Simulation summary

Crystal & Symmetry & Case & Method & Remark & Result \\
\hline
Cs₂Fe₃ZrF₁₂ & C2/m & - & PBE+U & - & E_f -3.15 eV atom⁻¹ \\
Ti2Cl3Br3 & Amm2 & - & BEEF-vdW & - & median photon energy of the optical transitions 2.593 eV \\
Zr₆In₂N & P4/mmm & - & r²SCAN & - & crystal density 7.239 g/cc; nearest-neighbor distance averaged over all atoms 2.663 Å; lattice parameter a 4.493 Å; lattice parameter c 8.991 Å; mean distance between the Zr site and its first-shell neighbors 2.982 Å \\
Rb₂MgMnF₆ & P4/mmm & - & LDA+U & not the ground state & max. atomic spin moment m_s 4.547 Bohr magnetons \\
Ba₃ZnO₄ & R3̄c & - & DD-PBE0 & - & computed E_gap 3.98 eV \\
CdIn2Se4 & P-42m & on the lattice of MgIn2Se4 & PBEsol & - & elastic modulus C33 43.51 GPa; elastic modulus C44 22.40 GPa; ν_H 0.297; longitudinal wave speed c_L in a polycrystal 3.206 km s⁻¹; isotropic aggregate V_S 1.723 km s⁻¹; θ_D from the mean sound velocity 189.0 K \\
Zn₄AlGaO₇ & P6₃/mmc & - & LC-ωPBE & - & computed direct gap E_g,dir 8.790 eV \\
Li₂CdTe₂ & P2₁/m & - & r²SCAN & - & atomic volume 27.5 Å^3/atom \\